CaZn2F6 (Pbcn) by r2SCAN => net moment 0.00 μB/atom
V2RuPt intermetallic (Cmmm) by r2SCAN => largest atomic moment 0.88 μB, magnetisation 0.00 T, size of the spin polarisation at Fermi level 0.00 %